Calculations on Ni4AgIn (Cmmm) with HSE06 hybrid DFT yield a density of states within about 0.2 eV of the Fermi energy of 0.518 states/eV per atom, a polycrystalline shear modulus in the Voigt-Reuss-Hill approximation of 49.26 GPa, a Young's modulus (Voigt–Reuss–Hill average) of 133.6 GPa, a Poisson's ratio (Hill) of 0.356, a longitudinal sound speed in the polycrystalline material of 4.765 km/s and a polycrystalline transverse sound velocity of 2.254 km/s.

Calculations on Zr₂VFe₃ (R3̄m, rhombohedral) (at 4 GPa) with PBEsol+DMFT yield a max. long-lived d moment (PM state) of 0.690 Bohr magnetons, a largest instantaneous d-shell moment m_inst of 1.942 Bohr magnetons and an effective mass enhancement of 1.770.

Calculations on CdSnF6 (Fm-3m) with LDA (VWN) yield a computed minimum vertical band gap of 3.612 eV.

Calculations on BaIrCl₆ (R3̄m, rhombohedral) with r2SCAN+SOC yield a highest spin magnetic moment among all atomic sites of 0.429 Bohr magnetons and a maximum absolute local orbital moment of 0.415 Bohr magnetons.